## CsLiZnTe2 in I-4m2
HSEsol results
calculated minimum direct band gap: 2.43 eV
ρ_calc: 5.04 g cm⁻³
formation energy with respect to competing phases: -34 meV atom⁻¹